Task: estimate the r²SCAN+rVV10 result for the reaction SiHCl(g) + H* → SiH2Cl* (insertion in a surface bond) at a surface Si atom on H-covered Si(110) (1.25 nm² supercell).
Answer: d(Si–Si) at the TS (bond formed) 2.38 Å, d(Si–H) at the TS (bond formed) 1.67 Å, d(Si–H) at the TS (bond cleaved) 1.78 Å and lower-bound estimate of the transition structure's imaginary frequency 287 1/cm